SrCo3(P2O7)2 [P21/c] / r²SCAN+U shifted to the HSE06 gap / direct optical absorption onset E_onset at 1 μm⁻¹ 4.89 eV / theoretical absorption threshold measured from the band-gap energy 0.09 eV / direct optical absorption onset E_onset at 10 μm⁻¹ 6.89 eV / α_dir(589 nm) 0.00 per μm / ideal PCE at 0.5 μm absorber thickness (direct transitions only) 0.0 %
V3CoRu2 [P4/mmm, tetragonal] / r²SCAN / unscreened Drude plasma frequency ħω_p 3.66 eV / smallest principal Drude plasma energy ħω_p 2.82 eV / first (lowest) plasmon energy 11.12 eV / solar absorptance of an opaque sample 39 % / VLT (10 nm film) 8 % / spectral width of the hyperbolic regime 0.00 eV